NaLiO2 (P-6m2) was studied in r²SCAN+D3(BJ)-ATM (remark: doubtful: the cell and its end members may not have kept one structure), where its energy relative to the composition-weighted average of LiO and NaO in their P-6m2 forms equals 185.2 meV/atom.
NaLi2O3 (No. 155) was studied in HSE06 (remark: doubtful: the cell and its end members may not have kept one structure), where its energy relative to the composition-weighted average of LiO and NaO in their P-6m2 forms equals 112.6 meV/atom.